{"compound": "Sc2AsSbO8", "space_group": "Cmmm", "method": "PBEsol", "cell volume per atom [Å^3/atom]": 11}
{"compound": "orthorhombic Ta7V", "space_group": "Pmmm", "system": "(100) plane strained biaxially by +0.8%", "method": "PBEsol", "density of electronic states g(E) within roughly 0.2 eV on either side of the Fermi level [states/eV per atom]": 1.407, "energy difference ΔE with respect to the unstrained lattice [meV atom⁻¹]": 1.402, "half-trace of the in-plane stress tensor (compression negative) [GPa]": 1.867}